Computed values

formula, symmetry, case, functional, remark, result
baddeleyite-type hafnium(IV) oxide, -, "Lu–Zr defect pair (LuHf–ZrHf), charge 0, spin 1/2, about C1 symmetry, nucleus: O with 3 Hf at 2.04 to 2.17 Å, 2.7 Å from the atom with the most spin", DD-PBE0 on HSE06 geometries, -, isotropic ¹⁷O hyperfine coupling a -10.9 MHz; axial ¹⁷O hyperfine coupling b (A∥ = a + 2b) -13.1 MHz; quadrupole coupling eQVzz/h of ¹⁷O -1.51 MHz; net spin on the atom (in its Voronoi cell) 0.076 electrons
m-zirconium(IV) oxide, -, "Nb atom occupying a Zr lattice site (NbZr), charge 0, spin 1/2, about C1 symmetry, nucleus: O with 1 Nb at 2.13 Å and 3 Zr at 2.16 to 2.27 Å, 2.13 Å from the atom with the most spin", DD-PBE0 on HSE06 geometries, -, isotropic ¹⁷O hyperfine coupling a 1.32 MHz; axial ¹⁷O hyperfine coupling b (A∥ = a + 2b) -2.95 MHz; net spin on the atom (in its Voronoi cell) 0.025 electrons
α-aluminum(III) oxide, R-3c, "Cl–Mg defect pair (ClO–MgAl), charge +1, spin 1/2, about C1 symmetry, nucleus: O with 3 Al at 1.86 to 2.02 Å, with the most spin", PBEsol on HSE06 geometries, this charge is never the stable one, isotropic ¹⁷O hyperfine coupling a -26.6 MHz; axial ¹⁷O hyperfine coupling b (A∥ = a + 2b) -76.3 MHz; quadrupole coupling eQVzz/h of ¹⁷O -6.88 MHz; net spin on the atom (in its Voronoi cell) 0.491 electrons